First-principles data

NiPd2Ag2Al2 in I4/mmm, (001) surface, no spin by r²SCAN -> WF 4.2 eV